Simulation summary

We ran DFT (LDA) on Fe6Al2O in Fm-3m (spins 120° order) and found that its total magnetic moment per atom is 0.00 μB per atom. When TiTaS2Se2 in C2/m is calculated with PET-OMAD-S (machine-learned potential) (remark: doubtful: it includes the strain energy of another functional's geometry), the ΔE_f is -1.12 eV atom⁻¹. When Mn6Fe3Co2Ni in Cm ((001)-plane biaxial strain: +0.5%) is calculated with DFT (r2SCAN), the cell volume per atom is 10.2 Å³/atom. We ran hybrid DFT (HSE06) on Fr3NaBrCl3 in Amm2 and found that its calculated direct band gap is 4.971 eV and its median optical transition energy is 11.35 eV. We ran DFT-PBEsol on ordered K0.5Na0.5NbO3 in Cm and found that its ΔE_f is -2.62 eV atom⁻¹. We ran PBE+U on Mn2Hg2OF6 in Fd-3m and found that its cell volume per atom is 14.6 Å³/atom. We ran DFT (r2SCAN) on Pb3HgTe4 in P-1 (C2/m atomic arrangement) (remark: doubtful: this method may have relaxed the cell to another structure than the given one) and found that its calculated band-gap energy is 0.24 eV. We ran MACE-MPA-0 (machine-learned potential) on InGa3Al2As2Sb4 in P1 (uniaxially strained by -1% along [010]) and found that its strain energy per atom is 0.624 meV atom⁻¹ and its axial stress under uniaxial loading (tensile positive) is -0.695 GPa. When SbAgSe2 in R-3m is calculated with LAK, the ΔE_f is -0.17 eV atom⁻¹. As measured, SbAgSe2 (Fm-3m) has a formation enthalpy of -91 kJ/mol (298 K, EMF). When CrNi3 in Pmmm ((001)-plane biaxial strain: +1%) is calculated with DFT (r2SCAN), the average DOS within approximately ±0.2 eV of the Fermi level is 1.105 states/eV per atom, the average electron speed at the Fermi level is 2.185 10⁵ m/s, the electron spin polarization in an energy window around E_F is 12.80 %, the highest spin moment of any atom is 2.500 μB, the strain energy per atom is 3.855 meV atom⁻¹ and the average of the two in-plane principal stresses (tension taken as positive) is 3.622 GPa. We ran MS2 on Ba3Ag3AlCd2Ge6 in F222 and found that its average DOS within approximately ±0.4 eV of the Fermi level is 0.272 states/eV per atom. We ran DFT-PBEsol on Re5Ga in Cmmm and found that its ΔE_f is 0.17 eV atom⁻¹. When a free-standing 2D crystal of TiS2 (ε_biax = +2% in plane) is calculated with DFT (r2SCAN), the VBM depth below vacuum is 6.31 eV. We ran MACE-MPA-0 (machine-learned potential) on CsTiI3 in P63/mmc ((10-10)-plane biaxial strain: +2%) and found that its strain energy per atom is 2.462 meV atom⁻¹ and its average of the two in-plane principal stresses (tension taken as positive) is 0.449 GPa. We ran HSE06+D3 on C2H6N4Se2 in P21/c (pressure: 3 GPa) and found that its calculated band-gap energy is 1.92 eV. We ran DFT (r2SCAN) on Sr2IrInO6 in C2/m ((001)-plane biaxial strain: +0.75%) and found that its cell volume per atom is 13.3 Å³/atom.